DFT results

PdAg5 [Cmmm], +1.6% biaxial strain in the (100) plane by EAM (force field) => min. optical phonon freq. at Γ (imag. as negative) 83.30 cm-1
V$_2$S$_5$ [P2$_1$/m], +1% isotropic strain within the (001) plane by r2SCAN+rVV10 => volume per atom 20.4 A^3/atom
MoPt2-type Pt$_2$W, -2.25% uniaxial strain parallel to [100] by r2SCAN+SOC => theoretical band-gap energy 0.00 eV
Sc2MnNi2Sn [P-3m1] by r2SCAN+rVV10 => ΔE$_f$ -0.46 eV per atom
CuMoV$_2$ [Fm$\bar{3}$m] by DFT (PBEsol) => direction-averaged Drude plasma frequency 4.120 eV, product of resistivity and electron mean free path, averaged over directions 7.334 10⁻¹⁶ Ω m², Poisson's ratio (Hill) 0.402, longitudinal sound speed in the polycrystalline material 5.730 km/s, aggregate shear-wave velocity V$_S$ 2.318 km/s, Debye temperature Θ$_D$ from the average sound velocity 330.4 K
CdMg$_3$TeS$_3$ [R3m], +0.5% uniaxial strain parallel to [11$\bar{2}$0] by DFT (r2SCAN) (remark: without LO-TO splitting) => highest Γ-point phonon frequency 318 cm-1
HfBa$_2$S$_4$ [I4/mmm], -2.25% (001) biaxial strain, out-of-plane dimension fixed by DFT (r2SCAN) (remark: without LO-TO splitting) => highest Γ-point phonon frequency 410 cm-1
Hg$_4$STe$_3$ [Cm] by Stillinger-Weber (force field) => compression modulus 47 GPa
SnBaTe [P$\bar{6}$m2] by PET-OMat-S (machine-learned potential) (remark: without LO-TO splitting) => highest Γ-point phonon frequency 83 cm-1
Ga$_2$AlP$_2$Sb [Cm] by DFT (PBEsol) => compression modulus 72 GPa
Sc3Se2S [Cmcm] by SevenNet-l3i5 (machine-learned potential) => compression modulus 85 GPa
NbVRu [Cm] by DFT (PBEsol) => near-Fermi-level density of states (DOS, window half-width ≈ 0.4 eV) 0.921 states/eV per atom, highest Γ-point phonon frequency of the simulation cell 303.5 cm-1, energy of mixing ΔE$_{mix}$ (reference states: V$_2$Ru and Nb$_2$Ru, both in space group I4/mmm) 42.26 meV atom⁻¹
AuRh3 [P-6m2], on the lattice of IrRh3 by HSE03 => theoretical band-gap energy 0.00 eV
SrAgGe3 [Fmm2] by DFT (r2SCAN) (remark: doubtful: the k-mesh, or the interpolation on it, may be too coarse) => unit-cell edge length a 6.449 angstrom, cell parameter along the b axis 6.500 angstrom
ZrLiSe$_2$ [P$\bar{3}$m1] by hybrid DFT (HSE06) => near-Fermi-level density of states (DOS, window half-width ≈ 0.2 eV) 0.342 states/eV per atom, mean carrier speed at the Fermi energy 6.126 10⁵ m/s
Ag$_4$NaBr$_5$ [I4/mmm], +1.6% (001) biaxial strain, out-of-plane dimension fixed by GFN1-xTB (tight binding) => theoretical band-gap energy 1.80 eV
AlB$_3$N$_3$As [R3m] by hybrid DFT (HSE06) => volume per atom 8.9 A^3/atom
VZrP [I4/mmm] by SevenNet-l3i5 (machine-learned potential) (remark: without LO-TO splitting) => highest Γ-point phonon frequency 403 cm-1
B$_4$As$_3$P [P$\bar{4}$3m] by DFT (PBEsol) (remark: doubtful) => static ε$_r$ 9.9
NbZr3CN3 [Pmm2] by hybrid DFT (HSE06) => ΔE$_f$ -1.52 eV per atom
GaPt$_2$Y$_3$ [P4/mmm] by PET-OMat-S (machine-learned potential) (remark: without LO-TO splitting) => highest Γ-point phonon frequency 183 cm-1
Ti$_3$NbTa$_2$C$_3$ [P3m1], same cell size and shape as Ta$_2$NbMo$_3$C$_3$ by DFT (r2SCAN) => mean NN distance 2.145 angstrom, mean bond length between the Ti site and its 3 nearest neighbours 2.132 angstrom
CdHgS2 [Pmc21] by DFT (r2SCAN) (remark: doubtful) => static ε$_r$ 13.9
Mg$_4$SSe$_2$Te [P$\bar{4}$m2] by r2SCAN+D4 => volume per atom 26.7 A^3/atom